polar orthorhombic (Pca21) HfO2 with Ba on 3.12% of the cation sites and Nb on 6.25% of the cation sites, stress-free, one quasi-random Hf29Nb2BaO64 cell, lowest unconstrained path found for polarization reversal in 32 formula units | HSE06 on r2SCAN+rVV10 geometries (remark: the saddle is unconfirmed) | calculated energy band gap (at the transition state): 4.66 eV
m-phase Hf0.75Zr0.25O2 (P21/c) with a silicon content of 3.12% of all cations, stress-free, one quasi-random Hf23Zr8SiO64 cell | HSE06 (remark: not checked against measurements) | calculated energy band gap (counting any defect levels): 5.61 eV
magnesium- and titanium-codoped wurtzite AlN, with 16.7% and 16.7% of cation sites occupied, respectively, (0001) film at +2% biaxial strain, one quasi-random Al32Mg8Ti8N48 cell, lowest unconstrained path found for polarization reversal in 48 formula units | HSE06 on r2SCAN+rVV10 geometries | calculated energy band gap (at the transition state): 2.73 eV
polar orthorhombic (Pca21) ZrO2 with La on 6.25% of the cation sites and Ta on 6.25% of the cation sites, (001) film at -2% biaxial strain, one quasi-random Zr28La2Ta2O64 cell, uniform polarization reversal with the polar and spacer layers swapping roles | HSE06 on r2SCAN+rVV10 geometries | calculated energy band gap (at the transition state): 5.38 eV